DFT results

compound; system; theory; remark; result
Cl-passivated Si(001)-(2×1) with −1.5% biaxial in-plane strain; reaction SiCl2(g) + Cl* → SiCl3* (insertion in a surface bond) at a surface Si atom, 2.29 nm² simulation cell; transition-state theory on HSE06-D3(BJ)//r2SCAN+rVV10; not checked against measurements; "log k (base 10, s⁻¹) referenced to the adsorbed state, T = 800 °C 9.7; log k (base 10, s⁻¹) referenced to the adsorbed state, T = 1000 °C 9.9"
amorphous SiO₂ with 4.1 OH/nm²; "reaction O-H* + O-SiH2I* → (O)2SiH2* + HI (later ligand exchange; following O-H* + SiH2I2 → O-SiH2I* + HI; the grafted Si is bonded to one O of the surface), 1.45 nm² simulation cell"; transition-state theory on RPBE//r2SCAN+rVV10; "r2SCAN+rVV10 missed its lab check on barriers; one patch of a glass that a learned potential made"; "lg(k/s⁻¹) at 100 °C -0.7; lg(k/s⁻¹) at 200 °C 1.8; lg(k/s⁻¹) at 300 °C 3.3; lg(k/s⁻¹) at 400 °C 4.4"
H-covered Si(001)-2×1, with its top two layers of Ge; reaction H* + H* → H2(g) (recombinative desorption) with one atom from each of two neighbouring top atoms that aren't dimerised (GeH-H and GeH-H), 2.36 nm² simulation cell; transition-state theory on r2SCAN+rVV10; "this method missed its lab check on barriers; a lower path may exist"; "lg(k/s⁻¹) at 400 °C -1.9; lg(k/s⁻¹) at 600 °C 1.9; lg(k/s⁻¹) at 800 °C 4.3; lg(k/s⁻¹) at 1000 °C 5.9"